DFT results

Task: estimate the HSE06, as a correction to r2SCAN+rVV10 result for a (10-10)-oriented surface of InGaS3 (P6_1) (remark: about 0.3 eV more on a face of like energy).
Answer: HSE06 ionization potential 6.71 eV and HSE06 electron affinity 3.50 eV

Task: estimate the HSE06, as a correction to r2SCAN+rVV10 result for the (11-1) surface of Sr2DyRuO6 (C2/m) (remark: from the mean of two faces 1.0 eV apart; about 1.5 eV more on a face of like energy; 4f levels left out).
Answer: HSE06 ionization potential 5.16 eV and HSE06 electron affinity 2.79 eV

Q: What does HSE06, as a correction to r2SCAN+rVV10 give for a (10-1)-oriented surface of Ca3Al2P4 (C2/c)?
A: The HSE06 ionization potential is 4.29 eV and the E_vac − E_CBM (HSE06, most stable face) is 2.39 eV.

Task: estimate the HSE06, as a correction to r2SCAN+rVV10 result for a (11-20)-oriented surface of MgZn2As2 (P-3m1).
Answer: HSE06 ionization potential 4.51 eV and HSE06 electron affinity 3.75 eV